DFT results

* hexagonal Ag2TeS3 in P63cm, No. 185: r2SCAN+rVV10 net magnetic moment 0.00 μB per atom